Calculated properties

amorphous phase of InGaZnO4 (270 K/ps quench), H atom (neighbours Zn at 1.79 Å (which has 4 O), Zn at 1.97 Å (4 O), In at 2.30 Å (5 O); nearest O at 2.30 and 2.36 Å) at interstitial H (charge 0; as H on metal; nearest metals Zn at 1.8 Å, Zn at 2.0 Å, In at 2.3 Å, Ga at 2.7 Å and Ga at 3.1 Å) | LAK on r2SCAN geometries (remark: a learned potential made the glass; this form is never the stable one in HSE06) | N_s↑ − N_s↓ in the atom's PAW sphere 0.188 electrons
a-InGaZnO (In:Ga:Zn = 1:3:2), Ga atom (neighbours O at 1.85, 1.86, 1.91 and 1.94 Å; H at 1.95 Å; nearest metal In at 2.99 Å; 1.92 Å from the defect) at an O vacancy holding one H (charge 0; as H on metal; the missing O was bonded to 2 Ga and 1 Zn; nearest metals Ga at 1.9 Å, Zn at 1.9 Å, Ga at 2.5 Å, Ga at 3.2 Å and In at 3.4 Å) | DFT (r2SCAN) (remark: a learned potential made the glass; this form is never the stable one in HSE06) | N_s↑ − N_s↓ in the atom's PAW sphere 0.004 electrons | p spin population ρ_p inside the atom's PAW sphere 0.005 electrons | local d spin magnetization in the PAW sphere 0.002 electrons